DFT results

formula  space group  method  ρλ figure of merit along the worst transport axis [×10⁻¹⁶ Ω m²]
orthorhombic Sc1 Se4 Y2  Imma  r2SCAN+rVV10  32.4